Computed values

Within ωB97X-D3(BJ), the gas-phase ligand exchange NbH3Cp2 + Zn(C2H5)2 → NbH2(C2H5)Cp2 + ZnH(C2H5) is found to have a R_Nb–H (reacting bond in reactant 1) of 1.74 Å, a Mayer bond order of the reacting Nb-H bond in the first reactant of 0.85, a Hirshfeld atomic charge on niobium in reactant 1 of 0.41 e, a r(Zn-C) for the reacting bond of reactant 2 of 1.96 Å, a Mayer bond order of the second reactant's reacting zinc–carbon bond of 0.97 and a Hirshfeld charge on Zn in the second reactant of 0.48 e.